According to GGA-PBE, Cl substituting for O (next to 2 Fe and 1 Nb) in FeNbO4 [Cmmm] (under +2% of biaxial strain in the (001) plane ({001} on the underlying tetragonal axes), 1 in 16) (remark: not the ground state; doubtful) has a density of states within about 0.4 eV of the Fermi energy of 0.337 states/eV per atom and a spin polarisation in the vicinity of the Fermi level of -53.93 %.

At the GGA-PBE level, a neutral gold vacancy in L12 AuPd$_3$ [Pm$\bar{3}$m] (32-atom cell) (remark: doubtful) shows a density of states within about 0.4 eV of the Fermi energy of 1.218 states/eV per atom.

According to vdW-DF-cx, a tin substitutional on arsenic in Ga$_3$NPAs [P3m1] (1 in 4) has a density of states within about 0.4 eV of the Fermi energy of 0.135 states/eV per atom.

At the GGA-PBE level, Ag5Hg [P3m1] shows a density of states within about 0.4 eV of the Fermi energy of 0.272 states/eV per atom.

According to DFT-LDA, a neutral zirconium vacancy in ZrHfC$_2$ [R$\bar{3}$m] (28-atom cell) has a density of states within about 0.4 eV of the Fermi energy of 0.299 states/eV per atom.

At the vdW-DF-cx level, NbTaTiC$_3$ [Imm2] shows a density of states within about 0.4 eV of the Fermi energy of 0.313 states/eV per atom.

According to r2SCAN meta-GGA, a selenium substitutional on phosphorus in β-Zn$_2$BaP$_2$ (1 in 10) has a density of states within about 0.4 eV of the Fermi energy of 0.138 states/eV per atom.

According to GGA-PBEsol, a neutral N interstitial in Ir3SnO8 [P2/m] (24-atom cell) has a density of states within about 0.4 eV of the Fermi energy of 0.353 states/eV per atom.

At the GGA-PBE level, a platinum substitutional on cobalt in Co$_2$NiS$_4$ [I4$_1$/amd] (1 in 8) shows a density of states within about 0.4 eV of the Fermi energy of 0.514 states/eV per atom.

According to GGA-PBE, a niobium substitutional on titanium (site 2 of 2) in HfTi$_2$CN$_2$ [Imm2] (1 in 10) has a density of states within about 0.4 eV of the Fermi energy of 0.351 states/eV per atom.

At the GGA-PBEsol level, a neutral tin vacancy (site 2 of 2) in Sn$_2$Ag$_3$Au$_3$ [P$\bar{6}$m2] (24-atom cell) (remark: doubtful) shows a density of states within about 0.4 eV of the Fermi energy of 0.278 states/eV per atom.

At the r2SCAN+D3(BJ)+SOC level, Hf2TaNbC4 [C2/m] shows a density of states within about 0.4 eV of the Fermi energy of 0.278 states/eV per atom.

According to WC, a phosphorus substitutional on carbon in Nb$_2$SC MAX phase (1 in 8) has a density of states within about 0.4 eV of the Fermi energy of 0.488 states/eV per atom.

According to AM05, rock-salt HfC [Fm$\bar{3}$m] has a density of states within about 0.4 eV of the Fermi energy of 0.136 states/eV per atom.

According to GGA-PBEsol, Ta substituting for Nb in a sheet of NbWS2Te2 (25% Ta) has a density of states within about 0.4 eV of the Fermi energy of 0.657 states/eV per atom.

According to GFN1-xTB (tight binding), neutral interstitial nitrogen in β-tin Si [I4$_1$/amd] (32-atom cell) has a density of states within about 0.4 eV of the Fermi energy of 0.524 states/eV per atom.

According to GFN1-xTB (tight binding), Ge3Si2C [Cm] has a density of states within about 0.4 eV of the Fermi energy of 0.071 states/eV per atom.

At the WC level, NiAs-type CrTe shows a density of states within about 0.4 eV of the Fermi energy of 0.500 states/eV per atom, a spin polarisation in the vicinity of the Fermi level of 59.75 % and a largest single-site spin moment (m$_{max}$) of 4.022 μB. As measured, CrTe (P63/mmc) has an ordered moment of 2.45 μB (NiAs type, for Cr).

According to rev-vdW-DF2, NbTaPdSe$_6$ [Cm] has a density of states within about 0.4 eV of the Fermi energy of 0.220 states/eV per atom.

At the GGA-PBEsol level, a neutral tantalum vacancy in NbTaVC$_3$ [P$\bar{1}$] (24-atom cell) shows a density of states within about 0.4 eV of the Fermi energy of 0.355 states/eV per atom.

According to r2SCAN meta-GGA, the point defect V_W[0] in WMoP3As [Cm, no. 8] (36-atom host supercell) has a density of states within about 0.4 eV of the Fermi energy of 0.316 states/eV per atom.

At the GGA-PBE level, a palladium substitutional on nickel in Al$_3$Ni [Cmmm] (12.5% Pd) shows a density of states within about 0.4 eV of the Fermi energy of 0.428 states/eV per atom.

At the GGA-PBE level, a neutral aluminum vacancy in CuAl [P$\bar{6}$m2] (36-atom cell) (remark: doubtful) shows a density of states within about 0.4 eV of the Fermi energy of 0.228 states/eV per atom.

At the GGA-PBEsol level, an iron substitutional on rhodium in IrRhO$_4$ [Cmmm] (1 in 4) shows a density of states within about 0.4 eV of the Fermi energy of 0.514 states/eV per atom, a spin polarisation in the vicinity of the Fermi level of -4.81 %, a total spin moment per cell of 0.894 μB and a largest single-site spin moment (m$_{max}$) of 0.949 μB.

According to GGA-PBE, GaFeLuO$_4$ [Cm] (remark: doubtful) has a density of states within about 0.4 eV of the Fermi energy of 0.428 states/eV per atom and a spin polarisation in the vicinity of the Fermi level of -96.05 %.

At the r2SCAN meta-GGA level, an aluminum substitutional on lead in Pb$_3$La$_5$ [P6$_3$/mcm] (1 in 12) shows a density of states within about 0.4 eV of the Fermi energy of 0.891 states/eV per atom.

According to GGA-PBEsol, Sn$_5$Mn$_6$YGe [P$\bar{6}$m2] has a density of states within about 0.4 eV of the Fermi energy of 0.571 states/eV per atom, a spin polarisation in the vicinity of the Fermi level of -10.26 % and a largest single-site spin moment (m$_{max}$) of 2.222 μB.

According to GGA-PBEsol, Ti2NbTa2C5 [R3m] has a density of states within about 0.4 eV of the Fermi energy of 0.306 states/eV per atom.

At the GGA-PBEsol level, a neutral carbon-on-nitrogen antisite in ZrHfCN [P3m1] (36-atom cell) shows a density of states within about 0.4 eV of the Fermi energy of 0.324 states/eV per atom.

At the GGA-PBEsol level, a titanium substitutional on zirconium in Nb$_3$ZrC$_4$ [R$\bar{3}$m] (1 in 4) shows a density of states within about 0.4 eV of the Fermi energy of 0.336 states/eV per atom.

At the revTPSS level, a neutral titanium vacancy in C49-TiSi$_2$ (30-atom cell) shows a density of states within about 0.4 eV of the Fermi energy of 0.283 states/eV per atom.

At the r2SCAN meta-GGA level, Al$_2$NP [R$\bar{3}$m] shows a density of states within about 0.4 eV of the Fermi energy of 0.173 states/eV per atom.